Simulation summary

ZrTi7Au2Ag2 (I4mm, #107)
functional: BEEF-vdW
mean density of states in a window of roughly ±0.4 eV centred on EF: 0.834 states/eV per atom

In3Ga5P6As2 (R3m, #160)
functional: PET-OMAD-S (machine-learned potential)
lowest Γ-point phonon frequency excluding acoustic modes (imaginary reported as negative): 28.27 cm^-1

FePt6Cu (I4/mmm, #139)
functional: GGA-PBEsol
mean density of states in a window of roughly ±0.4 eV centred on EF: 0.996 states/eV per atom
maximum local spin moment: 3.099 μ_B

HfPdAgAl (F-43m)
functional: HSE
remark: without LO-TO splitting
highest-frequency Γ mode without LO–TO splitting: 222 cm^-1

Ru3Mo3Ni2 (P4mm, #99)
functional: DFT-LDA
calculated Eg: 0.00 eV

NaInSbH (P63mc, #186)
functional: AM05
remark: doubtful: it includes the strain energy of another functional's geometry
formation energy: -0.18 eV per atom

Ti3TaCo4Ga4 (Pmm2)
functional: MACE-MPA-0 (machine-learned potential)
incompressibility: 137 GPa

Ba2AsTaO6 (Fm-3m, #225)
functional: revM11
threshold energy for strong absorption (10 per micrometer): 8.749 eV
optical reflectance for 589 nm light: 9.862 %
index of refraction n for 589 nm light: 1.916
imaginary refractive index (589 nm): 0.000
index of refraction n for 193 nm light: 2.106
imaginary refractive index (193 nm): 0.000